Computed values

crystal & system & method & remark & ε(+1/0) − E_VBM, GaAs [eV] & ε(+1/-1) − E_VBM, GaAs [eV] \\
\hline
missing Ga atom near the Al2O3/Ga-terminated GaAs(001) interface & 0.8 Å into the GaAs from interface 1, the upper cation-terminated (001) face of GaAs against Al2O3, site bonded to 2 As + 2 O & TASK & one site in one model; one charge is only metastable; includes a wider rearrangement of the stack; not converged with the cell's size; the same calculation in HSE06 missed its lab check & -0.06 & -0.14 \\